First-principles data

- AlN(10-10) with NH2 and H coadsorbed one per site on all first-layer Al and N atoms respectively, band of the rock of CH3 bonded to N (the 2nd highest in wavenumber of 3 such; 3 modes per cell) at the reacting site after the step N-H* + Hf(NMe2)4 → N-Hf(NMe2)3* + HNMe2, 0.9 nm² surface cell: r²SCAN+rVV10 (remark: not checked against measurements; noisy force constants; the product may have lower forms) infrared intensity per cell for polarization perpendicular to the surface 3.8 km/mol
- (111)-oriented CuO with a clean surface, ligand transfer O* + Hacac → O-H* + acac*, which hands acac to a top Cu atom (originally bonded to 3 O), 1.39 nm² supercell: r²SCAN+rVV10 (remark: r2SCAN+rVV10 distorts this crystal's cell) bond length of the newly formed O–Cu bond in the product state 1.96 Å, bond length of the newly formed H–O bond in the product state 1.00 Å
- the gas-phase protolysis SiF2I2 + HI → SiFI3 + HF: CCSD(T)//ωB97X-D3(BJ) Δ_rH(298 K) 67.9 kJ mol⁻¹
- amorphous In-Ga-Zn oxide (In:Ga:Zn = 1:4:1), Ga atom (bonded to 5 O; 2.83 Å from the defect) at interstitial H (charge +1; as a hydroxyl; nearest metals Ga at 2.5 Å, Ga at 2.5 Å, Ga at 2.8 Å, Ga at 2.8 Å and In at 3.0 Å): r²SCAN (remark: such values missed their lab check; a learned potential made the glass) gallium-71 quadrupolar coupling C_Q 15.9 MHz, η (EFG) 0.59